{"compound": "B2Fe13Tm3", "space_group": "P6/mmm, No. 191", "method": "PBE", "unit-cell parameter a [Å]": 4.993, "c [Å]": 10.98}
{"compound": "MgO3Zn2", "space_group": "Imm2, No. 44", "system": "(001) in-plane biaxial strain of +2%", "method": "PBE", "unit-cell parameter a [Å]": 3.343, "b lattice parameter [Å]": 9.995, "c [Å]": 4.458, "mass density [g/cm^3]": 4.527, "nearest-neighbor distance averaged over all atoms [Å]": 1.998, "shortest Mg–neighbor distance in the first coordination shell [Å]": 1.988}
{"compound": "NiBrI", "space_group": "R3m", "method": "rev-vdW-DF2", "unit-cell parameter a [Å]": 3.797, "c [Å]": 18.35, "mass density [g/cm^3]": 5.774, "nearest-neighbor distance averaged over all atoms [Å]": 2.618, "shortest Ni–neighbor distance in the first coordination shell [Å]": 2.590, "distance from Ni to its farthest first-shell neighbor [Å]": 2.673}
{"compound": "WAs2O7", "space_group": "P21/c", "system": "+0.8% biaxial strain in the (010) plane", "method": "LDA", "unit-cell parameter a [Å]": 7.202, "b lattice parameter [Å]": 7.285, "c [Å]": 10.50, "mass density [g/cm^3]": 5.413, "nearest-neighbor distance averaged over all atoms [Å]": 1.742, "shortest As–neighbor distance in the first coordination shell [Å]": 1.696}
{"compound": "CrMo7N8", "space_group": "Cm, No. 8", "system": "(001) in-plane biaxial strain of -1.5%", "method": "PBE", "unit-cell parameter a [Å]": 9.768, "b lattice parameter [Å]": 5.630, "c [Å]": 5.651, "mass density [g/cm^3]": 8.930, "nearest-neighbor distance averaged over all atoms [Å]": 2.112, "shortest Cr–neighbor distance in the first coordination shell [Å]": 2.054}
{"compound": "AgCuNi", "space_group": "I4mm, No. 107", "system": "pressure: 3 GPa", "method": "r²SCAN", "unit-cell parameter a [Å]": 2.717, "c [Å]": 10.39, "mass density [g/cm^3]": 9.966, "nearest-neighbor distance averaged over all atoms [Å]": 2.501}
{"compound": "As4CMoW4", "space_group": "P3m1, No. 156", "system": "(11-20) in-plane biaxial strain of -2.25%", "method": "r²SCAN", "unit-cell parameter a [Å]": 3.193, "c [Å]": 16.15, "mass density [g/cm^3]": 13.03, "nearest-neighbor distance averaged over all atoms [Å]": 2.422, "shortest As–neighbor distance in the first coordination shell [Å]": 2.490, "distance from As to its farthest first-shell neighbor [Å]": 2.535}
{"compound": "Au4GeP4Pb", "space_group": "Amm2, No. 38", "method": "PBE", "unit-cell parameter a [Å]": 11.23, "b lattice parameter [Å]": 3.256, "c [Å]": 11.47, "mass density [g/cm^3]": 9.435, "nearest-neighbor distance averaged over all atoms [Å]": 2.380}